Simulation summary

compound; symmetry; method; remark; result
Si4GeC2Sn; Pm; PET-MAD-S 1.6 (machine-learned potential); -; "shear modulus (VRH average) 66.82 GPa; Young's modulus (Voigt–Reuss–Hill average) 166.5 GPa; highest Γ-point phonon frequency of the simulation cell 806.3 cm-1; Poisson's ratio ν_H in the Hill approximation 0.246; longitudinal wave speed c_L in a polycrystal 6.869 km s⁻¹; shear sound speed (polycrystalline) 3.988 km s⁻¹"
rhombohedral In3Al2NAs4; R3m, No. 160; DFT-PBEsol; doubtful; "shear modulus (VRH average) 31.01 GPa; Young's modulus (Voigt–Reuss–Hill average) 80.89 GPa; elastic stiffness constant C11 115.6 GPa; elastic stiffness constant C12 45.11 GPa; elastic stiffness constant C13 40.44 GPa; elastic stiffness constant C33 137.9 GPa"